{"compound": "Au₂In₃Sb", "space_group": "R3m", "system": "Zn-on-In substitution (Zn_{In}) (site 1 of 3), 1 in every 12 substituted", "method": "DFT (PBE)", "remark": "doubtful", "density of states within about 0.4 eV of the Fermi level [states/eV per atom]": 0.321}